Formula	Symmetry	Case	Method	Remark	Cutoff phonon mean free path for 50% accumulation of κ$_{lat}$ [nm]
ZnInGaO4	R3m	Mg on Zn's site, ordered model, neutral, 1e20 defects/cm³, 300 K, relaxation-time approximation	r2SCAN + T-matrix and Boltzmann transport	this method missed its lab check; the real, disordered material conducts heat much less well	180